Simulation summary

* low-density non-crystalline InGaZnO₄ (mass density 5.53 g/cm³), In atom (bonded to 6 O; to 5 O without the defect; 1.72 Å from the defect) at an O vacancy (charge +2; the missing O was bonded to 3 In and 1 Ga; nearest metals In at 1.7 Å, Ga at 2.5 Å, In at 2.5 Å, In at 2.6 Å and Zn at 3.0 Å): LAK on r2SCAN geometries (remark: such values missed their lab check, which had only other elements; a learned potential made the glass; includes a lasting rearrangement of the glass) indium-115 quadrupolar coupling C_Q -225 MHz